1. Li2GeSSe2 in Imm2: r2SCAN energy of formation -0.91 eV/atom